First-principles data

## Sc3Pt7Si4 (space group P-1, triclinic)
HSE06 hybrid DFT results
density of states within about 0.4 eV of the Fermi energy: 0.295 states/eV per atom